Simulation summary

gas-phase ligand exchange NbCp(CO)4 + AlH3 → NbH(CO)4 + AlH2Cp; ωB97X-D3(BJ); length of the first reactant's niobium–carbon bond undergoing reaction: 2.38 Å; Mayer bond order (MBO) of the reactive Nb–C bond in the first reactant: 1.92; q(Nb) (Hirshfeld, reactant 1): 0.33 e; bond distance d(Al–H) (reactant 2, reacting bond): 1.59 Å; second-reactant Mayer bond order for the Al–H bond that undergoes reaction: 0.95; Hirshfeld (stockholder) charge of aluminum in the second reactant: 0.49 e
transition state of the gas-phase protolysis NbCp(CO)4 + HCOOH → Nb(HCOO)(CO)4 + CpH, singlet path; ωB97X-D3(BJ); Nb···C separation in the bond undergoing cleavage: 2.50 Å; MBO of the breaking Nb–C bond: 1.02; H···O separation in the bond undergoing cleavage: 1.29 Å; MBO of the breaking H–O bond: 0.38; length of the forming Nb–O bond: 2.35 Å; Nb–O Mayer bond order (forming bond): 0.35
entrance-channel complex of the gas-phase Nb(CH3)3Cl2 + Zn(C2H5)2 → Nb(C2H5)(CH3)2Cl2 + Zn(C2H5)(CH3) exchange reaction, singlet; ωB97X-D3(BJ); Nb–C distance (bond broken in the reaction): 2.13 Å; Nb-C Mayer bond order (bond broken by the reaction): 1.13; Zn–C distance (bond broken in the reaction): 1.96 Å; Zn-C Mayer bond order (bond broken by the reaction): 0.96; r_Nb–C (bond formed during the reaction): 4.00 Å; Nb-C Mayer bond order (bond formed by the reaction): 0.00